1. amorphous gallium zinc oxide with an atomic Ga:Zn ratio of 5:1, O atom (bonded to 2 Ga and 1 Zn; 3.46 Å from the defect) at an O vacancy (charge 0; the missing O was bonded to 3 Ga; nearest metals Ga at 1.5 Å, Ga at 1.8 Å, Ga at 2.4 Å, Zn at 3.2 Å and Ga at 3.5 Å): DFT-r2SCAN (remark: such values missed their lab check; a learned potential made the glass) NQCC C_Q for ¹⁷O 5.79 MHz, EFG asymmetry parameter η 0.46